We ran band alignment (HSE06, as a correction to r²SCAN+rVV10) on the (11-20) surface of NaLi5MgTe4 [R3m] and found that its limiting barrier from InP by HSE06 is -0.81 eV, its barrier for holes from InP by HSE06 at the most stable face is -0.81 eV and its barrier for electrons from InP by HSE06 at the most stable face is 1.40 eV.

When the (001) surface of PbBi6O4(PO4)4 [P-1] (against: InP) is calculated with band alignment (HSE06, as a correction to r²SCAN) (remark: about 0.8 eV less on a face of like energy), the limiting barrier from InP by HSE06 is 1.64 eV.

When the (101) surface of Na3NbSe4 [P-421c] (against: InP) is calculated with band alignment (HSE06, as a correction to r²SCAN+rVV10) (remark: about 0.8 eV more on a face of like energy), the limiting barrier from InP by HSE06 is -0.76 eV.

We ran band alignment (HSE06, as a correction to r²SCAN) on the (001) surface of CaBi6O4(PO4)4 [P-1] (against: InP) (remark: about 0.7 eV more on a face of like energy) and found that its limiting barrier from InP by HSE06 is 1.01 eV.

We ran band alignment (HSE06, as a correction to r²SCAN+rVV10) on the (0001) surface of HgGa2Se2 [R-3m] and found that its limiting barrier from InP by HSE06 is 0.06 eV, its barrier for holes from InP by HSE06 at the most stable face is 0.06 eV and its barrier for electrons from InP by HSE06 at the most stable face is 0.22 eV.

When the (101) surface of KLi2NbS4 [I-42m] (against: InP) is calculated with band alignment (HSE06, as a correction to r²SCAN+rVV10), the limiting barrier from InP by HSE06 is 0.05 eV.

We ran band alignment (HSE06, as a correction to r²SCAN+rVV10) on the (001) surface of Na2SrTeI2 [P4/nmm] and found that its limiting barrier from InP by HSE06 is -0.61 eV, its barrier for holes from InP by HSE06 at the most stable face is -0.61 eV and its barrier for electrons from InP by HSE06 at the most stable face is 1.74 eV.

When the (111) surface of Li6MgTe4 [Fd-3m] is calculated with band alignment (HSE06, as a correction to r²SCAN+rVV10), the limiting barrier from InP by HSE06 is -0.46 eV, the barrier for holes from InP by HSE06 at the most stable face is -0.46 eV and the barrier for electrons from InP by HSE06 at the most stable face is 2.33 eV.